r2SCAN+U gives Mn2(SO4)3 [R-3] (at 300 K) a median free path (heat carriers) of 30 nm, a median speed (heat carriers) of 3.1 km/s and a median lifetime (heat carriers) of 8.1 ps.